Q: What does r²SCAN give for the (11-20) surface of Cd4ZnSe5 [R3m] (8.5 Å film)?
A: The γ_surf is 0.3 J/m^2.

Q: What does DFT-LDA give for the (001) surface of CrB-type SrGe [Cmcm] (6.2 Å film) (remark: doubtful: it includes the strain energy of another functional's geometry)?
A: The γ_surf is 0.8 J/m^2.